α-cristobalite SiO2(101) slab bearing 4.9 single silanols (≡Si-OH) per square nanometer of surface, band of the O-H stretch of OH bonded to La and Si (one mode per cell) at the reacting site before the step La-O-H* + HfCl4 → La-O-HfCl3* + HCl (earlier: LaCp3 binds at O-H and loses Cp as CpH, then H2O replaces the grafted group's Cp with OH, releasing CpH (twice)), 1.6 nm² supercell by PBEsol (remark: such values missed their lab check in r2SCAN+rVV10; other bonds also changed, which the equation doesn't show) => ν̃_harm 3643 cm-1